Calculated properties

Calculations on In2GaPAs2 (space group I-4m2, No. 119) with PET-OMat-S+D3(BJ) (machine-learned potential) yield a B0 of 61 GPa.